Calculated properties

Ga$_2$AlSb$_3$ (Cc, no. 9) by PET-OMat-S (machine-learned potential) -> energy relative to the Imm2 ordering 0.008 meV atom⁻¹